Calculations on interstitial H near the interface of SiO2 on the polar faces of 4H-SiC (3.1 Å into the amorphous SiO2 from interface 2, the C face, (000-1), of 4H-SiC against SiO2, bonded to 1 O at charge +1, bonded to 1 O at charge -1) with HSE06 hybrid DFT (remark: one site in one model; its rebonding leaves an atom further out short of a bond; the H stays a proton, with its electrons on the stack's own atoms; this method missed its lab check) yield a transition level above valence band of 4H-SiC (+1/0) of 0.19 eV, a transition level below conduction band of 4H-SiC (+1/0) of 2.95 eV, a transition level above valence band of amorphous SiO2 (+1/0) of 2.42 eV, a transition level below conduction band of amorphous SiO2 (+1/0) of 5.05 eV, a transition level above valence band of 4H-SiC (0/-1) of 1.93 eV and a transition level below conduction band of 4H-SiC (0/-1) of 1.20 eV.